DFT results

Calculations on AlBN$_2$ [P$\bar{6}$m2, No. 187] with SCAN (remark: doubtful: it includes the strain energy of another functional's geometry) yield a ΔE$_{mix}$ vs. P$\bar{6}$m2 BN and P$\bar{6}$m2 AlN of 704.8 meV atom⁻¹. Calculations on AlB5N6 [P-62m] with r2SCAN+rVV10 (remark: doubtful: it includes the strain energy of another functional's geometry) yield a ΔE$_{mix}$ vs. P$\bar{6}$m2 BN and P$\bar{6}$m2 AlN of 162.5 meV atom⁻¹. Calculations on Al$_2$BN$_3$ [Amm2, No. 38] with DFT-LDA (remark: doubtful: it includes the strain energy of another functional's geometry) yield a ΔE$_{mix}$ vs. P$\bar{6}$m2 BN and P$\bar{6}$m2 AlN of 115.2 meV atom⁻¹. With DFT-LDA, we obtain for AlB$_2$N$_3$ [Amm2, No. 38] (remark: doubtful: the cell and its end members may not have kept one structure) a ΔE$_{mix}$ vs. P$\bar{6}$m2 BN and P$\bar{6}$m2 AlN of 135.6 meV atom⁻¹.